First-principles data

1. Ti2Fe2Ir2AlGa [P-4m2]: PBEsol elastic constant C44 131.8 GPa, Poisson's ratio (Hill average) 0.275, longitudinal speed of sound in a polycrystal 6.033 km/s, transverse speed of sound in a polycrystal 3.360 km/s, elastic Debye temperature 473.9 K
2. Ba2FeIr4Ge3 [P-4m2]: PET-OMat-S (machine-learned potential) elastic constant C44 53.27 GPa, Poisson's ratio (Hill average) 0.318, longitudinal speed of sound in a polycrystal 3.841 km/s, transverse speed of sound in a polycrystal 1.984 km/s, elastic Debye temperature 243.3 K
3. Al2GaO6Sc [No. 164]: SevenNet-l3i5+D3(BJ) (machine-learned potential) elastic constant C44 122.5 GPa, Poisson's ratio (Hill average) 0.300, longitudinal speed of sound in a polycrystal 8.791 km/s, transverse speed of sound in a polycrystal 4.700 km/s, elastic Debye temperature 723.4 K
4. InAl3BP5 [R3m]: GFN1-xTB (tight binding) elastic constant C44 30.68 GPa, Poisson's ratio (Hill average) 0.324, Vickers hardness (empirical estimate) 4.838 GPa, longitudinal speed of sound in a polycrystal 6.484 km/s, transverse speed of sound in a polycrystal 3.311 km/s, elastic Debye temperature 403.3 K